Ca2Rh3PtGe4 (P-4m2) / r²SCAN / elastic modulus c11 158 GPa / elastic modulus c12 104 GPa / elastic modulus c13 113 GPa / elastic modulus c33 177 GPa / elastic modulus c44 41.7 GPa / elastic modulus c66 42.8 GPa
TaWC (P3m1) / r²SCAN / reflectance at 450 nm 47 % / reflectance at 550 nm 51 % / reflectance at 633 nm 53 % / reflectance at 650 nm 53 %
Sc2PdSi (Amm2) / r²SCAN / electric field gradient Vzz at Pd 10.4 ×10²¹ V/m² / asymmetry parameter η of the Pd EFG tensor 0.08 / Pd NQCC (absolute value) 166 MHz / highest nuclear quadrupole resonance frequency of palladium 49.7 MHz / electric field gradient Vzz at Si 2.56 ×10²¹ V/m² / asymmetry parameter η of the Si EFG tensor 0.08
RbTl2YI6 (R3) / r2SCAN+rVV10 / average Bader charge of Rb 0.83 e / average Bader charge of Tl 0.62 e / average Bader charge of Y 1.99 e / average Bader charge of I -0.68 e
K3Tl3NiBr8 (R-3m) / r2SCAN+U+rVV10 / CBM effective mass 7.50 m₀
ZnPt3O8 (R-3m) / r2SCAN+rVV10 / Zn 3d PDOS per atom integrated over occupied states 9.9 / occupied Zn 3d band centre relative to EF -5.18 eV / Pt 5d PDOS per atom integrated over occupied states 7.5 / occupied Pt 5d band centre relative to EF -4.15 eV / O 2p PDOS per atom integrated over occupied states 4.8 / occupied O 2p band centre relative to EF -3.85 eV
La4SnBiO (Cmcm) / r2SCAN+rVV10 / plasma frequency ωp 2.24 eV / rms electron group velocity at EF 3.18 ×10⁵ m/s / product of resistivity and mean free path 32.8 ×10⁻¹⁶ Ω m² / minimum plasma frequency 1.70 eV / largest principal plasma frequency 2.59 eV / ρ × λ (best axis) 25.0 ×10⁻¹⁶ Ω m²
Rb2KZnF6 (I4/m) / r²SCAN / real dielectric function ε1(633 nm) 2.0 / optical dielectric constant (imaginary part, 633 nm) 0.09